Calculated properties

- Bi2ClLaO4 [P4/mmm]: r2SCAN+rVV10 net magnetic moment 0.00 μB per atom
- Be2F2O4S [C2]: r2SCAN net magnetic moment 0.00 μB per atom